Cs2CuNiCl6 (No. 164) | DFT (PBEsol) (remark: doubtful: the cell isn't fully relaxed) | cell volume per atom: 25.3 Å³/atom
YScO4 (No. 8), +1% biaxial strain in the (001) plane, other dimensions held | HSE06 hybrid DFT | calculated bandgap: 5.37 eV